DFT results

r2SCAN+rVV10 predicts that CuAu$_{3}$Sn$_{4}$Sb$_{4}$ in P$\bar{4}$3m, cubic (remark: doubtful: it includes the strain energy of another functional's geometry) has an energy of mixing from AuSnSb and CuSnSb in the F-43m structure of 7.646 meV/atom.
r2SCAN+rVV10 predicts that Cu$_{3}$AuSn$_{4}$Sb$_{4}$ in P$\bar{4}$3m, cubic (remark: doubtful: it includes the strain energy of another functional's geometry) has an energy of mixing from AuSnSb and CuSnSb in the F-43m structure of 8.325 meV/atom.